First-principles data

According to scalar-relativistic ωB97M-V, the isolated neutral Ti–Hf diatomic system (lowest electronic state found, classical scattering, repulsive part of the potential, vs. center-of-mass energy) (remark: not checked against measurements) has a momentum transfer cross-section σ_mt at a collision energy of 100 eV of 4.03 Å², a momentum transfer cross-section σ_mt at a collision energy of 300 eV of 2.58 Å², a momentum transfer cross-section σ_mt at a collision energy of 1000 eV of 1.46 Å² and a momentum transfer cross-section σ_mt at a collision energy of 3000 eV of 0.777 Å². According to HSE06-D3(BJ)//r2SCAN+rVV10, the reaction HfCl4 → HfCl3* + Cl* at a full inhibitor layer of acetic acid (bound by AcOH + OH* → C2H3O2* + H2O; 6.7 per nm²) on amorphous HfO2 film surface with an areal OH density of 6.7/nm² (1.19 nm² supercell) (remark: not checked against measurements; from a constrained structure, not a true saddle; one patch of a glass that a learned potential made; other bonds change too) has a transition-state level, with the zero of energy at the separated reactants of 2.60 eV, a transition-state energy relative to the adsorbed state of 4.27 eV and an E_TS(inhibited) − E_TS(uninhibited), each at its best site of 4.97 eV. At the a collision-limit estimate on ωB97M-V//PBE0-D3(BJ) level, the gas-phase reaction Sr(hfac)2 → Sr(hfac) + hfac (hfac: hexafluoroacetylacetonato) (remark: not checked against measurements) shows a log10 of the upper-bound first-order rate constant (s⁻¹) in the high-pressure limit at 200 °C of -37.2, a log10 of the upper-bound first-order rate constant (s⁻¹) in the high-pressure limit at 300 °C of -27.0 and a log10 of the upper-bound first-order rate constant (s⁻¹) in the high-pressure limit at 400 °C of -19.8. At the LDA level, Gd-doped wurtzite GaN with Gd on 16.7% of cation sites (biaxially strained (0%) (0001) film, single Ga40Gd8N48 SQS, coherent polarization reversal through the layered hexagonal phase) shows a spontaneous polarisation along c, taken as half the switched charge of 123.0 μC cm⁻². According to HSE06, H(i) diffusion in zinc-blende aluminum arsenide (path: the lowest for long-range travel, charge +1) (remark: not checked against measurements) has a lowest eigenvalue of the saddle-point elastic dipole tensor relative to the orientation-averaged ground state (positive for lattice expansion) of -6.7 eV, a second-largest eigenvalue of the migration dipole tensor P_sad − ⟨P_gs⟩, ground state averaged over its orientations, positive sign for dilation of -1.7 eV and a largest eigenvalue of ΔP_ij = P_ij(saddle) − ⟨P_ij(ground state)⟩ averaged over orientations (positive for lattice expansion) of -1.5 eV. According to r²SCAN, an In atom (bonded to 6 O; 2.66 Å from the defect) at interstitial H (charge +1; as a hydroxyl; nearest metals In at 2.4 Å, In at 2.7 Å, In at 2.8 Å, In at 2.9 Å and In at 3.3 Å) in a-InZnO (In:Zn = 2:1) (remark: not checked against measurements; a learned potential made the glass; without the cell's charged background, about 0.2 eV higher per unit of positive charge; with the core hole its sign may differ) has an initial-state In 1s core-level shift (CLS) from the mean In binding energy in the defect-free film of -0.06 eV and an initial-state In 1s core-level binding energy shift relative to the same atom in the defect-free structure of 0.11 eV. At the HSE06-D3(BJ)//r2SCAN+rVV10 with a ωB97M-V cluster correction level, the etch step (*O)3Si(OH) + HCl(g) → (*O)2SiCl(OH) + *OH (HCl breaking the Si-O back bond) on amorphous SiO2 surface with 1.4 free OH/nm² (Si site, reactant r(Si-O) = 1.62, 1.64, 1.64, 1.66 Å, rupture of the 1.66 Å bond, A_cell = 1.45 nm²) (remark: not checked against measurements; one patch of a glass that a learned potential made; one site of one small amorphous model; the surface is metastable, as it has a lower form) shows a reactant adsorption energy (negative if bound) of -0.42 eV. At the scalar-relativistic r2SCAN level, the isolated neutral Mn–Te diatomic system (lowest-energy state found, with respect to the isolated atoms) (remark: not checked against measurements) shows a two-body interaction energy at 1.3 Å separation of 46.04 eV, a two-body interaction energy at 1.4 Å separation of 29.98 eV, a two-body interaction energy at 1.5 Å separation of 19.05 eV, a two-body interaction energy at 1.6 Å separation of 11.40 eV, a two-body interaction energy at 1.8 Å separation of 2.780 eV and a two-body interaction energy at 2 Å separation of -0.990 eV. At the r2SCAN+SOC level, TiRuSi (space group Pnma, orthorhombic) (structure optimized with r2SCAN, axes chosen so that c > a > b) shows an areal ballistic conductance for transport normal to the (111) plane of 0.124 ×10¹⁵ S/m². At the optB88-vdW//rev-vdW-DF2 level, the CCHO + O → CCO + OH reaction with all species adsorbed on Mo(321) (remark: the same calculation in rev-vdW-DF2 missed its lab check) shows a transition-state energy relative to the separately adsorbed reactants of 1.65 eV. According to a mean-field microkinetic model on r2SCAN+rVV10//rev-vdW-DF2 (worse than guessing on published processes), thermal ALD of Ir on Ir(211) from Ir(MeCp)(chd), then H2 (doses: 10 Pa for 2 s then 100 Pa for 10 s, with 5 s purges, chd: 1,3-cyclohexadiene) (remark: this model missed its lab check; every site acts as a step edge in the model; the precursor already loosens a ligand as it lands; the model has no sink for the precursor's carbon, so any that stays limits growth; no sign that the precursor is stable; the window has gaps; near this end, growth that counts as self-limited may still rise with the dose) has a highest temperature of the ALD window, scanned from 50 to 400 °C of 400 °C. At the ωB97X-D3(BJ) level, gaseous SiFClI⁻ (singlet, anion of: chlorofluoroiodosilyl radical) shows a harmonic wave number ν̃ of vibration 1 of 6 in order of increasing energy of 108 cm-1, a harmonic wave number ν̃ of vibration 2 of 6 in order of increasing energy of 159 cm-1, a harmonic wave number ν̃ of vibration 3 of 6 in order of increasing energy of 246 cm-1, a harmonic wave number ν̃ of vibration 4 of 6 in order of increasing energy of 306 cm-1, a harmonic wave number ν̃ of vibration 5 of 6 in order of increasing energy of 419 cm-1 and a harmonic wave number ν̃ of vibration 6 of 6 in order of increasing energy of 753 cm-1. According to RPBE//rev-vdW-DF2, the reaction Ti(N(CH3)2)2Cl2* + SiCl3* → Ti(N(CH3)2)2Cl* + SiCl4* on Si-terminated C54-TiSi2(111) (remark: further bonds break past the saddle) has a transition-state energy relative to the separately adsorbed reactants of 1.72 eV. At the HSE06 on r2SCAN geometries level, an O atom (bonded to 1 In, 1 Ga and 1 Zn; 2.60 Å from the defect) at an O vacancy holding two H (charge 0; as two H on metals; the missing O was bonded to 2 In, 1 Ga and 1 Zn; nearest metals Ga at 1.8 Å, In at 2.2 Å, In at 2.3 Å, Zn at 2.3 Å and In at 3.6 Å) in amorphous InGaZnO4 (cooled at 270 K/ps) (remark: such values missed their lab check; a learned potential made the glass) shows a ¹⁷O NMR quadrupolar coupling parameter C_Q of 5.15 MHz. According to PBEsol on HSE06 geometries, an Al vacancy in wurtzite aluminum nitride (charge -1, spin 1, about Cs symmetry, nucleus: N with 3 Al at 1.79 to 1.82 Å, 3.37 Å from the atom with the most spin, mean of 2 alike) has a ¹⁴N isotropic hyperfine coupling constant of 4.38 MHz, a ¹⁴N anisotropic hyperfine constant b (A∥ = a + 2b) of 4.21 MHz and a site spin magnetisation (Voronoi-cell integration) of 0.196 electrons. According to HSE06, Ge on In's site near the interface of amorphous HfO2 on amorphous In3GaZn2O8 (3.3 Å into the amorphous In3GaZn2O8 from interface 1) (remark: one site in one model; shallow levels aren't counted) has a q for E_VBM ≤ E_F ≤ E_CBM in a-In3GaZn2O8 of 1 e. At the RPBE level, H2O adsorbed on bare Ni(100) (coverage 1.04 per nm², intact) (remark: the same calculation in r2SCAN+rVV10 missed its lab check) shows an adsorption energy, negative when adsorption is favourable of -0.17 eV. According to LAK on r2SCAN geometries, an O atom (bonded to 2 In and 1 Zn; 2.96 Å from the defect) at interstitial H (charge +1; as a hydroxyl; nearest metals In at 2.7 Å, Ga at 2.7 Å, In at 2.8 Å, In at 2.8 Å and Ga at 3.2 Å) in amorphous multicomponent oxide with In, Ga and Zn cations in a mole ratio of 4:2:3 (remark: such values missed their lab check; a learned potential made the glass) has a ¹⁷O NMR quadrupolar coupling parameter C_Q of 4.89 MHz. According to HSE06, monoclinic Hf0.5Zr0.5O2 (P21/c) alloyed with Y and Ta at 12.5% and 12.5% of the metal sites, respectively (cell and ions relaxed to zero stress, single Hf12Zr12Y4Ta4O64 SQS cell) (remark: not checked against measurements) has a calculated E_g (counting any defect levels) of 5.04 eV. According to r2SCAN ΔSCF, an In atom (with a share of the trapped electrons; neighbours O at 2.10, 2.16, 2.23 and 2.34 Å; nearest metal In at 2.74 Å; 4.59 Å from the defect) at interstitial H (charge -1; as a hydroxyl; nearest metals Ga at 2.5 Å, In at 2.6 Å, In at 2.7 Å, Ga at 2.8 Å and In at 3.1 Å) in amorphous multicomponent oxide with In, Ga and Zn cations in a mole ratio of 4:1:1 (remark: not checked against measurements; a learned potential made the glass; metals trap two of the electrons, and in HSE06 such forms are almost never as stable as charge +1; includes a lasting rearrangement of the glass; without the cell's charged background, about 0.2 eV higher per unit of positive charge) has an In 3d XPS binding energy shift vs. the mean over In atoms in the defect-free film of -0.32 eV. According to B3LYP-D4/C-PCM, the intermediate in the aqueous cleavage of the Si-N bond of Si(NH2)2F-NHSiH3 (a cluster model of silicon nitride) by HF (no further explicit waters, etchant at 1 mol/L, associative path; at this point: adduct) has an internuclear distance of the scissile Si–N bond to the leaving group of 2.074 Å. At the PBEsol level, polar orthorhombic ZrO2 (space group 29) with cation-site Zn at 3.12% and compensating O vacancies on 1.56% of the O sublattice (film orientation (111), biaxial strain +2%, alloy model: one Zr31ZnO63 SQS, domain state: single, tensor axes: 1 = long axis, 3 = P direction from the fluorite reference) (remark: not checked against measurements) shows a piezoelectric modulus e33 of -1.23 C m⁻², a piezoelectric modulus e31 of -2.16 C m⁻², a piezoelectric modulus e32 of -1.98 C m⁻², a piezoelectric modulus e15 of -0.31 C m⁻² and a piezoelectric modulus e24 of 0.80 C m⁻². At the r2SCAN+rVV10 level, single cesium adatom on suspended monolayer MoS2 (1H polytype) without defects (at the transition state for crossing the sheet) shows an energy cost of deforming the sheet of 9.98 eV. According to harmonic transition-state theory on rev-vdW-DF2, the bond-breaking step that turns adsorbed SiClF2 into adsorbed SiF2 plus chlorine adatom on Co/Si-terminated CoSi(100) (remark: this method missed its lab check on barriers) has a log₁₀ of the forward rate constant k_f (s⁻¹) at 200 °C of 11.6, a log₁₀ of the forward rate constant k_f (s⁻¹) at 300 °C of 11.8, a log₁₀ of the forward rate constant k_f (s⁻¹) at 400 °C of 12.0 and a log10 of the reverse reaction rate per site in s⁻¹ at unit coverages and 300 °C of 12.7.